Within HSE06@PBE, SnSi2O6 in C2 (-1.5% biaxial strain in the (001) plane) is found to have a calculated lowest direct band-gap energy E_dir of 5.442 eV.